{"compound": "ZnSnBr6", "system": "sheet, +2% biaxial strain in its plane", "method": "PW91", "remark": "doubtful", "harmonic average of the effective mass of holes over crystal directions [m_0]": 3.624}